First-principles data

Tl2Li2SSe3 (C2) was studied in r²SCAN, where its conduction-band effective mass equals 0.23 m_e.
Within optB88-vdW, Al2S2BrI (Pmm2) is found to have a conduction-band effective mass of 0.46 m_e.
Na2K3RbSb2 (P3m1) was studied in r²SCAN, where its conduction-band effective mass equals 0.16 m_e.
K2O (Pnma) was studied in M11-L, where its conduction-band effective mass equals 0.44 m_e.
Within r²SCAN+D3(BJ)-ATM+SOC, AlScSrTeSe3 (Aem2) (remark: doubtful) is found to have a conduction-band effective mass of 0.87 m_e.
Mn2Cd3SeTe4 (I-4m2) was studied in r²SCAN (remark: not the ground state), where its conduction-band effective mass equals 0.09 m_e.
Within PBEsol, YCN2F (Cmcm) is found to have a conduction-band effective mass of 0.54 m_e.
Zn2Hg4SeTe5 (Cm) was studied in HSE06, where its conduction-band effective mass equals 0.04 m_e.
Within r²SCAN, GaAl2ScN4 (Pmm2) is found to have a conduction-band effective mass of 0.54 m_e.
Within HISS+SOC, SnRbH (P2_1/m) is found to have a conduction-band effective mass of 0.17 m_e.
Mg2NaRbSb2 (P4mm) was studied in TPSS, where its conduction-band effective mass equals 0.16 m_e.
Within PBEsol, InNaCs2I4 (P2/m) is found to have a conduction-band effective mass of 0.51 m_e.